Simulation summary

AgAl5S8 (F-43m); r2SCAN meta-GGA (remark: signs depend on the cell's orientation); piezoelectric tensor component e14 -0.20 C/m²